DFT results

1. monoclinic ZrO2 (P21/c), La on Zr's site next to a vacancy of O, charge +2, spin 1/2, on the O site with 3 Zr at a mean 2.09 Å, about C1 symmetry, nucleus: Zr with 7 O at 2.04 to 2.62 Å, 2.62 Å from the atom with the most spin: PBEsol on HSE06 geometries quadrupolar coupling constant of ⁹¹Zr -50.0 MHz, Voronoi spin population of the atom -0.004 electrons